Simulation summary

At the rVV10 level, neutral H at an interstitial site (H_{i}) in Pd2S3 (Pmmn, No. 59) (30-atom cell) shows an electronic density of states near the Fermi level (within about 0.4 eV) of 0.322 states/eV per atom. At the PBEsol level, Cd2Zn4STeSe4 (Cm) shows a me* of 0.08 mₑ. At the PBEsol level, LaMnO3 (Pnma, No. 62) (remark: doubtful: the moment doesn't fit the electron count, so bands are partly filled on this k-mesh) shows a largest on-site spin moment of 3.253 μB. Experimentally, it has an ordered moment of 3.7 μB (for Mn). At the PBEsol level, LiAl3In2S4Se4 (P-4, No. 81) (remark: doubtful: two programs disagree under PBEsol) shows a hole effective mass mh* harmonically averaged over directions of 1.545 mₑ. According to PBEsol, Al substituting for Cu in Sr2CuF6 (Cmce) (1 in 4) (remark: doubtful) has a total magnetization of the cell of 2 μB and a largest on-site spin moment of 0.642 μB. According to PBEsol, Ba8Au2P (C2/m, No. 12) has an electronic density of states near the Fermi level (within about 0.4 eV) of 1.199 states/eV per atom, a Hill shear modulus of 6.26 GPa, a Young's modulus E in the Hill approximation of 16.54 GPa, a Voigt-Reuss-Hill Poisson ratio ν_VRH of 0.321, a speed of sound (longitudinal, polycrystalline) of 2.193 km/s and a speed of sound (shear waves, polycrystal) of 1.127 km/s. At the HSE06 level, a (11-20) slab of NaLuPo2 (R-3m, No. 166) (6.6 Å film) shows a specific surface energy of 0.56 J m⁻². According to r2SCAN, Hg incorporated on the Al sublattice (Hg_{Al}) in VNi2Al (Fm-3m, No. 225) (1 in 8) has a unit cell dimension a of 5.775 angstrom, an average distance from the dopant site to its 8 nearest neighbors of 2.648 angstrom and a change in cell volume per atom of 1.414 %. According to PBEsol, Bi8S9O3 (P1, No. 1) has a hole effective mass mh* harmonically averaged over directions of 0.832 mₑ. At the WC level, the (100) surface of Mg2YAu2 (I4/mmm) (4.0 Å film) shows an electronic density of states near the Fermi level (within about 0.2 eV) of 0.704 states/eV per atom. According to r2SCAN, a neutral Te monovacancy (V_{Te}) in LiCa2NTe (P4/mmm, No. 123) (30-atom cell, from the pure elements) has a defect formation energy of 4.37 eV. According to MACE-MPA-0 (machine-learned potential), neutral Li at an interstitial site (Li_{i}) in Hf2ZrSnSe8 (P2/m, No. 10) (24-atom cell, from the pure elements) (remark: doubtful: it includes the strain energy of another functional's geometry) has a defect formation energy of -1.89 eV.